Calculated properties

r2SCAN predicts that VTi7Hf2N10 (space group Pm) (no spin) has a volume per atom of 9.9 Å3/atom.
r2SCAN predicts that MgBi2Se4 (space group Imma) has a volume per atom of 27.3 Å3/atom.
r2SCANh gives CuNa4Cl5 (space group P2_1/m) a volume per atom of 22.4 Å3/atom.
r2SCAN+rVV10 predicts that Cd4Te3Se (space group P-43m) has a volume per atom of 33.0 Å3/atom.